Simulation summary

## BaLiRbF4 [Cmcm, No. 63]
r²SCAN shifted to the HSE06 gap results
static index of refraction (electronic only): 1.50
clamped-ion dielectric permittivity ε(∞): 2.26
index of refraction at 589 nm: 1.51
Δn (long-wavelength limit): 0.010
589 nm birefringence: 0.011
νd: 95

## Co3Cr4P6O24 [P-1, No. 2]
r²SCAN+U shifted to the HSE06 gap results
static index of refraction (electronic only): 1.82
clamped-ion dielectric permittivity ε(∞): 3.30
index of refraction at 589 nm: 1.85
Δn (long-wavelength limit): 0.042
589 nm birefringence: 0.046
νd: 37

## FrLiMgSe2 [I-4m2]
r²SCAN+rVV10 shifted to the HSE06 gap results
static index of refraction (electronic only): 2.08
clamped-ion dielectric permittivity ε(∞): 4.31
index of refraction at 589 nm: 2.16
Δn (long-wavelength limit): 0.012
589 nm birefringence: 0.013
νd: 18

## ThAg2Rb2S4 [C2/m, No. 12]
r²SCAN+rVV10 shifted to the HSE06 gap results
static index of refraction (electronic only): 2.29
clamped-ion dielectric permittivity ε(∞): 5.23
index of refraction at 589 nm: 2.42
Δn (long-wavelength limit): 0.136
589 nm birefringence: 0.183
photon energy hν at the 1 per micron onset of direct absorption: 2.88 eV

## Ba2Ge2Se5 [Pnma, No. 62]
r²SCAN+rVV10 shifted to the HSE06 gap results
static index of refraction (electronic only): 2.59
clamped-ion dielectric permittivity ε(∞): 6.73
index of refraction at 589 nm: 3.09
Δn (long-wavelength limit): 0.043
589 nm birefringence: 0.340
photon energy hν at the 1 per micron onset of direct absorption: 2.08 eV

## InTlAt2 [R-3m, No. 166]
r²SCAN shifted to the HSE06 gap + SOC results
static index of refraction (electronic only): 3.11
clamped-ion dielectric permittivity ε(∞): 9.69
index of refraction at 589 nm: 3.92
Δn (long-wavelength limit): 0.001
589 nm birefringence: 0.005
photon energy hν at the 1 per micron onset of direct absorption: 1.11 eV

## C10H11Br3N4NiO [P-1, No. 2]
r²SCAN+rVV10 shifted to the HSE06 gap results
static index of refraction (electronic only): 1.79
clamped-ion dielectric permittivity ε(∞): 3.19
index of refraction at 589 nm: 1.83
Δn (long-wavelength limit): 0.307
589 nm birefringence: 0.342
νd: 24

## CaMnF4 [C2/c]
r²SCAN+U shifted to the HSE06 gap results
static index of refraction (electronic only): 1.49
clamped-ion dielectric permittivity ε(∞): 2.21
index of refraction at 589 nm: 1.49
Δn (long-wavelength limit): 0.009
589 nm birefringence: 0.010
νd: 87

## Cs4TlF5 [I4]
r²SCAN shifted to the HSE06 gap + SOC results
static index of refraction (electronic only): 1.62
clamped-ion dielectric permittivity ε(∞): 2.63
index of refraction at 589 nm: 1.64
Δn (long-wavelength limit): 0.002
589 nm birefringence: 0.002
νd: 41

## ThKSb2Se6 [P21/c, No. 14]
r²SCAN+rVV10 shifted to the HSE06 gap results
static index of refraction (electronic only): 3.47
clamped-ion dielectric permittivity ε(∞): 12.0
index of refraction at 589 nm: 3.99
Δn (long-wavelength limit): 0.816
589 nm birefringence: 0.680
photon energy hν at the 1 per micron onset of direct absorption: 1.51 eV

## CdPbAg2Cl6 [R-3, No. 148]
r²SCAN shifted to the HSE06 gap + SOC results
static index of refraction (electronic only): 1.97
clamped-ion dielectric permittivity ε(∞): 3.87
index of refraction at 589 nm: 2.03
Δn (long-wavelength limit): 0.024
589 nm birefringence: 0.028
νd: 21

## PdZnLa2O6 [P21/c, No. 14]
r²SCAN shifted to the HSE06 gap results
static index of refraction (electronic only): 2.46
clamped-ion dielectric permittivity ε(∞): 6.05
index of refraction at 589 nm: 2.62
Δn (long-wavelength limit): 0.029
589 nm birefringence: 0.035
νd: 11

## C16H16BrNO5 [P21]
r²SCAN+rVV10 shifted to the HSE06 gap results
static index of refraction (electronic only): 1.75
clamped-ion dielectric permittivity ε(∞): 3.06
index of refraction at 589 nm: 1.79
Δn (long-wavelength limit): 0.149
589 nm birefringence: 0.178
νd: 22

## SnLa2SrO6 [R-3, No. 148]
r²SCAN shifted to the HSE06 gap results
static index of refraction (electronic only): 1.95
clamped-ion dielectric permittivity ε(∞): 3.81
index of refraction at 589 nm: 1.99
Δn (long-wavelength limit): 0.057
589 nm birefringence: 0.060
νd: 38

## YICl2 [C2/m, No. 12]
r²SCAN+rVV10 shifted to the HSE06 gap results
static index of refraction (electronic only): 1.86
clamped-ion dielectric permittivity ε(∞): 3.47
index of refraction at 589 nm: 1.91
Δn (long-wavelength limit): 0.095
589 nm birefringence: 0.113
νd: 25

## OsPr3O7 [Cmcm, No. 63]
r²SCAN shifted to the HSE06 gap results
static index of refraction (electronic only): 2.22
clamped-ion dielectric permittivity ε(∞): 4.91
index of refraction at 589 nm: 2.34
Δn (long-wavelength limit): 0.093
589 nm birefringence: 0.185
photon energy hν at the 1 per micron onset of direct absorption: 2.62 eV

## IrGaSrO5 [C2/c, No. 15]
r²SCAN shifted to the HSE06 gap results
static index of refraction (electronic only): 2.74
clamped-ion dielectric permittivity ε(∞): 7.53
index of refraction at 589 nm: 2.71
Δn (long-wavelength limit): 0.797
589 nm birefringence: 0.770
photon energy hν at the 1 per micron onset of direct absorption: 1.54 eV

## ScKRb2F6 [P21/c, No. 14]
r²SCAN shifted to the HSE06 gap results
static index of refraction (electronic only): 1.44
clamped-ion dielectric permittivity ε(∞): 2.07
index of refraction at 589 nm: 1.45
Δn (long-wavelength limit): 0.001
589 nm birefringence: 0.001
νd: 90

## PaCa3Na2S6 [C2/m, No. 12]
r²SCAN shifted to the HSE06 gap results
static index of refraction (electronic only): 2.11
clamped-ion dielectric permittivity ε(∞): 4.46
index of refraction at 589 nm: 2.20
Δn (long-wavelength limit): 0.038
589 nm birefringence: 0.055
photon energy hν at the 1 per micron onset of direct absorption: 2.32 eV

## TiAgLaO4 [P4/nmm, No. 129]
r²SCAN shifted to the HSE06 gap results
static index of refraction (electronic only): 2.20
clamped-ion dielectric permittivity ε(∞): 4.85
index of refraction at 589 nm: 2.27
Δn (long-wavelength limit): 0.073
589 nm birefringence: 0.079
νd: 22

## C12H13NOS [P21, No. 4]
r²SCAN+rVV10 shifted to the HSE06 gap results
static index of refraction (electronic only): 1.78
clamped-ion dielectric permittivity ε(∞): 3.16
index of refraction at 589 nm: 1.82
Δn (long-wavelength limit): 0.125
589 nm birefringence: 0.148
νd: 22

## HgSrGeSe4 [Ama2, No. 40]
r²SCAN+rVV10 shifted to the HSE06 gap results
static index of refraction (electronic only): 2.61
clamped-ion dielectric permittivity ε(∞): 6.80
index of refraction at 589 nm: 2.88
Δn (long-wavelength limit): 0.297
589 nm birefringence: 0.370
photon energy hν at the 1 per micron onset of direct absorption: 2.58 eV

## Rb2NaUTe4 [P2/m]
r²SCAN+rVV10 shifted to the HSE06 gap results
static index of refraction (electronic only): 2.63
clamped-ion dielectric permittivity ε(∞): 6.94
index of refraction at 589 nm: 2.48
Δn (long-wavelength limit): 0.426
589 nm birefringence: 0.596
photon energy hν at the 1 per micron onset of direct absorption: 1.06 eV

## ZnCd2MgTe4 [I-4, No. 82]
r²SCAN+rVV10 shifted to the HSE06 gap results
static index of refraction (electronic only): 2.58
clamped-ion dielectric permittivity ε(∞): 6.66
index of refraction at 589 nm: 2.90
Δn (long-wavelength limit): 0.014
589 nm birefringence: 0.017
photon energy hν at the 1 per micron onset of direct absorption: 2.17 eV

## Ga5Er3O12 [Ia-3d, No. 230]
r²SCAN shifted to the HSE06 gap results
remark: 4f levels left out
static index of refraction (electronic only): 1.89
clamped-ion dielectric permittivity ε(∞): 3.57
index of refraction at 589 nm: 1.91
νd: 50
photon energy hν at the 1 per micron onset of direct absorption: 5.34 eV
calculated E_onset − Eg: 0.02 eV

## CuCaBa2Sb2F14 [C2/c, No. 15]
r²SCAN shifted to the HSE06 gap results
static index of refraction (electronic only): 1.58
clamped-ion dielectric permittivity ε(∞): 2.49
index of refraction at 589 nm: 1.59
Δn (long-wavelength limit): 0.013
589 nm birefringence: 0.014
νd: 57

## CoZnBi2O6 [R3, No. 146]
r²SCAN+U shifted to the HSE06 gap results
static index of refraction (electronic only): 3.07
clamped-ion dielectric permittivity ε(∞): 9.44
index of refraction at 589 nm: 2.62
Δn (long-wavelength limit): 0.112
589 nm birefringence: 0.186
photon energy hν at the 1 per micron onset of direct absorption: 1.11 eV

## C13H9N3O5 [P21, No. 4]
r²SCAN+rVV10 shifted to the HSE06 gap results
static index of refraction (electronic only): 1.91
clamped-ion dielectric permittivity ε(∞): 3.63
index of refraction at 589 nm: 2.01
Δn (long-wavelength limit): 0.380
589 nm birefringence: 0.466
νd: 9.1

## weberite-type La3TaO7 [Cmcm]
r²SCAN shifted to the HSE06 gap results
static index of refraction (electronic only): 2.05
clamped-ion dielectric permittivity ε(∞): 4.20
index of refraction at 589 nm: 2.09
Δn (long-wavelength limit): 0.021
589 nm birefringence: 0.023
νd: 36

## Ra2AuInO4 [P4/mmm]
r²SCAN shifted to the HSE06 gap results
static index of refraction (electronic only): 2.08
clamped-ion dielectric permittivity ε(∞): 4.34
index of refraction at 589 nm: 2.15
Δn (long-wavelength limit): 0.119
589 nm birefringence: 0.139
νd: 21

## TiF4 [C2/c]
r²SCAN+rVV10 shifted to the HSE06 gap results
static index of refraction (electronic only): 1.61
clamped-ion dielectric permittivity ε(∞): 2.58
index of refraction at 589 nm: 1.62
Δn (long-wavelength limit): 0.080
589 nm birefringence: 0.084
νd: 48

## Sr2InTaO6 [P21/c]
r²SCAN shifted to the HSE06 gap results
static index of refraction (electronic only): 1.97
clamped-ion dielectric permittivity ε(∞): 3.88
index of refraction at 589 nm: 2.01
Δn (long-wavelength limit): 0.008
589 nm birefringence: 0.009
νd: 39